rhombohedral CY3(11-20) (R-3m), thickness t = 3.5 Å
functional: r²SCAN
density of states within about 0.2 eV of the Fermi energy: 0.809 states/eV per atom

WReS2Se2 (Cm), sheet, 2 layers
functional: LDA
density of states within about 0.2 eV of the Fermi energy: 0.402 states/eV per atom

MoRu2, slab model of the (0001) surface, t ≈ 13 Å, outermost Ru atoms replaced with Ni
functional: PBEsol+SOC
density of states within about 0.2 eV of the Fermi energy: 0.888 states/eV per atom

trigonal C2Hf3Sn2Zr(11-20) (P3m1), thickness t = 8.3 Å
functional: vdW-DF2
density of states within about 0.2 eV of the Fermi energy: 0.544 states/eV per atom

CGaTi2 MAX phase(10-10) (P63/mmc), thickness t = 7.9 Å
functional: r²SCAN
remark: doubtful
density of states within about 0.2 eV of the Fermi energy: 0.603 states/eV per atom

In5Ti2, slab model of the (100) surface, film thickness ~10 Å
functional: optB86b-vdW
remark: doubtful: the cells may be in different spin or electronic states, so their differences needn't come from the stated change
density of states within about 0.2 eV of the Fermi energy: 1.006 states/eV per atom

ZrGe (Cmcm), (010) surface, 10.1 Å film
functional: r²SCAN
density of states within about 0.2 eV of the Fermi energy: 0.600 states/eV per atom

orthorhombic Ga4PtY(110) (Cmcm), thickness t = 4.1 Å
functional: GAM
remark: doubtful
density of states within about 0.2 eV of the Fermi energy: 0.541 states/eV per atom

hexagonal As2La2Pt(10-10) (P63/mmc), thickness t = 11.3 Å
functional: GGA-PBEsol
density of states within about 0.2 eV of the Fermi energy: 0.352 states/eV per atom

tetragonal Ba2Bi2Sn(100) (P4/mbm), thickness t = 21.0 Å
functional: r²SCAN
remark: doubtful
density of states within about 0.2 eV of the Fermi energy: 0.395 states/eV per atom

hexagonal PdS2V (P-6m2)
functional: r²SCAN
density of states within about 0.2 eV of the Fermi energy: 0.594 states/eV per atom
Fermi velocity averaged over the Fermi surface: 2.970 10⁵ m/s

tetragonal AlCa5Mg4(110) (P4/mmm), thickness t = 8.2 Å
functional: HSE
density of states within about 0.2 eV of the Fermi energy: 0.660 states/eV per atom

trigonal Co4NiPd(11-20) (P3m1), thickness t = 5.1 Å
functional: r²SCAN
density of states within about 0.2 eV of the Fermi energy: 0.837 states/eV per atom
largest local magnetic moment (spin contribution): 2.154 μ_B

orthorhombic Hf2MoZn2(100) (Cmmm), thickness t = 5.4 Å
functional: HSE
density of states within about 0.2 eV of the Fermi energy: 0.652 states/eV per atom

orthorhombic CuPt2(001) (Cmcm), thickness t = 5.8 Å
functional: r²SCAN
density of states within about 0.2 eV of the Fermi energy: 1.125 states/eV per atom

orthorhombic Hf2IrPd(001) (Cmcm), thickness t = 8.6 Å
functional: HSE
density of states within about 0.2 eV of the Fermi energy: 0.545 states/eV per atom

tetragonal InSe4Sn2(110) (I-42d), thickness t = 10.4 Å
functional: GGA-PBEsol
density of states within about 0.2 eV of the Fermi energy: 0.380 states/eV per atom

LaRhGa, (10-10) film, about 12 Å thick (on the ordered crystal's own axes)
functional: HSE12s
density of states within about 0.2 eV of the Fermi energy: 0.621 states/eV per atom

trigonal Al2C2MoNb3(11-20) (P3m1), thickness t = 4.6 Å
functional: GGA-PBEsol
density of states within about 0.2 eV of the Fermi energy: 0.559 states/eV per atom

tetragonal Ru2WZn(110) (P4/mmm), thickness t = 8.6 Å
functional: HISS
density of states within about 0.2 eV of the Fermi energy: 0.446 states/eV per atom

monoclinic Fe2IrRh6(100) (C2/m), thickness t = 12.4 Å
functional: HSEsol
density of states within about 0.2 eV of the Fermi energy: 0.713 states/eV per atom
spin polarisation near the Fermi level: -2.84 %
largest local magnetic moment (spin contribution): 3.624 μ_B

cubic InNiPdY (F-43m)
functional: GGA-PBEsol
density of states within about 0.2 eV of the Fermi energy: 0.589 states/eV per atom
Fermi velocity averaged over the Fermi surface: 5.559 10⁵ m/s
isotropic shear modulus μ (Hill approximation): 36.37 GPa
modulus of elasticity (Hill average): 98.90 GPa
c11: 157.1 GPa
c12: 97.48 GPa

Nb2WS4Se2 (Cm), sheet, 2 layers
functional: HISS+SOC
density of states within about 0.2 eV of the Fermi energy: 0.456 states/eV per atom

ZrIrAs (Imm2), (100) surface, 8.3 Å film
functional: r²SCAN
density of states within about 0.2 eV of the Fermi energy: 0.435 states/eV per atom